With HSE06 on r2SCAN geometries, we obtain for an O atom (bonded to 1 In, 1 Ga and 1 Zn; 3.56 Å from the defect) at interstitial H (charge +1; as a hydroxyl; nearest metals Zn at 2.5 Å, Ga at 2.5 Å, Zn at 2.5 Å, Ga at 2.7 Å and Zn at 3.0 Å) in amorphous InGaZnO4 of low density (5.53 g/cm³) (remark: such values missed their lab check; a learned potential made the glass) an oxygen-17 quadrupolar coupling C_Q of 5.86 MHz.